First-principles data

Q: What does DFT-r2SCAN give for VIr5 (space group P4/mmm)?
A: The volume is 14.0 Å³ per atom.